r2SCAN-D4//ωB97X-D3(BJ) predicts that the dissociation of AlFCl2 into AlFCl and Cl in the gas phase (remark: not checked against measurements) has a dissociation energy at 0 K of 4.89 eV.
ωB97M-V//ωB97X-D3(BJ) gives the gas-phase dissociation AlCl(OMe) → Al(OMe) + Cl (remark: not checked against measurements) a dissociation energy at 0 K of 2.81 eV.
B2GP-PLYP-D3(BJ)//ωB97X-D3(BJ) gives the symmetric cleavage of gas-phase Co2(CO)8 to give Co(CO)4 + Co(CO)4 (remark: not checked against measurements; the double hybrid and the other functionals disagree; spin-contaminated) a dissociation energy at 0 K of 4.15 eV.
ωB97M-V//ωB97X-D3(BJ) gives the gas-phase dissociation InMe2(OSiH3) → InMe2 + SiH3O (remark: not checked against measurements) a dissociation energy at 0 K of 4.28 eV.
ωB97M-V//ωB97X-D3(BJ) gives the gas-phase dissociation Ru(allyl)Cl(CO) → RuCl(CO) + allyl (remark: not checked against measurements; a ground state's spin is unsure) a dissociation energy at 0 K of 3.16 eV.
r2SCAN-D4//ωB97X-D3(BJ) predicts that the dissociation of NF2Br into NF2 and Br in the gas phase (remark: not checked against measurements) has a dissociation energy at 0 K of 1.02 eV.
CCSD(T)//ωB97X-D3(BJ) predicts that Mg(SH)(g) dissociating to Mg(g) and SH(g) (remark: not checked against measurements) has a dissociation energy at 0 K of 1.97 eV.
PBE0-D3(BJ)//ωB97X-D3(BJ) predicts that the gas-phase dissociation Mg(OH)(OtBu) → Mg(OtBu) + OH (remark: not checked against measurements) has a dissociation energy at 0 K of 4.37 eV.